| crystal | symmetry | theory | remark | mixing enthalpy with respect to Cmmm V5Co and Cmmm V5Ni [meV atom⁻¹] |
|---|---|---|---|---|
| V10CoNi intermetallic | C2/m | DFT (PBEsol) | doubtful: the cell and its end members may not have kept one structure | 1.952 |